* BaGa$_{2}$GeO$_{6}$ (No. 148), R-3 order with 33% unlike pairs: r2SCAN meta-GGA volume 14.4 Å³ per atom
* BaInCuS3 (Cmcm): GGA-PBEsol median energy of the optical transitions 4.552 eV
* Cr$_{4}$InTe$_{8}$ (No. 216), spins up-up-down-down: MS-PBEl net moment 0.00 μB per atom
* MnSb2O6 (P-31m): N12 energy of formation -1.40 eV per atom
* CoNi (No. 166), at 9 GPa: GGA-PBEsol net moment 1.12 μB per atom [lab value: Co0.5Ni0.5 (alloy, Fm-3m) at ambient pressure: saturation moment per atom = 1.14 μB]
* IrSnTe$_{4}$ (No. 10): HSE06+D3(BJ) calculated band gap 0.00 eV
* PbHgTe2 (C2): MACE-MPA-0 (machine-learned potential) volume 32.9 Å³ per atom
* V$_{5}$Au$_{7}$ (No. 12): MS2 net moment 0.87 μB per atom
* TiCu6Al (Pmm2): vdW-DF-C09 energy of formation -0.13 eV per atom
* GdNiO2 (P4/mmm): mBEEF density of states within about 0.2 eV of the Fermi level 0.126 states/eV per atom, spin polarisation near the Fermi level 50.52 %, largest spin moment on one atom 6.814 μB
* Ti$_{3}$HfC$_{3}$ (No. 63): SOGGA density of states within about 0.4 eV of the Fermi level 0.389 states/eV per atom
* MnFeHfGa$_{2}$ (No. 119): GGA-PBEsol density of states within about 0.2 eV of the Fermi level 0.573 states/eV per atom, spin polarisation near the Fermi level 11.19 %, largest spin moment on one atom 2.469 μB, orbital moment of the most magnetic element 0.009 μB
* BeO (No. 136): SCAN onset of strong absorption (10 per μm) 8.832 eV, reflectance at 589 nm 6.326 %, refractive index at 589 nm 1.672, extinction coefficient at 589 nm 0.000, refractive index at 193 nm 1.798, extinction coefficient at 193 nm 0.000 [lab value: BeO (P63mc): refractive index = 1.718 (powder, fired at 1700 C)]
* CaMg2Co (Cmcm): SevenNet-l3i5 (machine-learned potential) bulk modulus 34 GPa
* PbAs$_{2}$O$_{6}$ (No. 162), at 7.5 GPa: GGA-PBEsol lowest optical phonon at the zone centre (negative if imaginary) 103.0 cm⁻¹, mean electronic relative permittivity 4.577, long-wavelength refractive index (mean over directions) 2.139, birefringence (extraordinary less ordinary index) -0.005 [lab value: PbAs2O6 (P-31m) at ambient pressure: refractive index = 2.2 (mean index, visible light)]
* Pt$_{4}$PdNi$_{7}$ (No. 2): GGA-PBEsol lattice constant a 5.162 Å, lattice constant b 5.763 Å, lattice constant c 5.843 Å, density 14.42 g/cm³, mean distance to the nearest neighbour 2.539 Å